compound; system; theory; remark; binding energy to a neighboring W vacancy (positive = attractive) [eV]; vacancy-assisted diffusion activation energy measured from the W self-diffusion value (difference of migration barriers, less the binding to the vacancy) [eV]
W-site P in amorphous WSi₂; averaged over sites; PBEsol on r²SCAN geometries; "not checked against measurements; a learned potential made the glass; some hops differ from the host atom's; only 2 sites gave a value; sites were chosen for an easy hop of the host's atom"; 0.44; -1.33